According to HSE06-D3(BJ)//r2SCAN+rVV10, the etch step (*O)3Si(OH) + HF(g) + HF(g) → (*O)2SiF(OH) + *OH + HF(g) (HF breaking the Si-O back bond, with a second HF as the proton's relay) on amorphous SiO2 with a surface OH concentration of 4.1 × 10¹⁴ cm⁻² (initial d(Si–O) = 1.60, 1.63, 1.64, 1.64 Å at one Si site, 1.45 nm² supercell) (remark: r2SCAN+rVV10 missed its lab check on barriers; one patch of a glass that a learned potential made; one site of one small amorphous model; the surface is metastable, as it has a lower form) has an activation energy from the adsorbed state of 1.36 eV. According to r2SCAN+rVV10, the reaction GaCH3(g) + H* → GaH(CH3)* (insertion in a surface bond) at a surface Ge atom on Ge(001)-(2×1)-H surface (surface cell area 2.56 nm²) (remark: not checked against measurements; a lower path may exist) has an activation energy from the adsorbed state of 0.58 eV, a transition-state energy relative to the separated reactants of -0.02 eV and a reverse activation energy of 1.50 eV.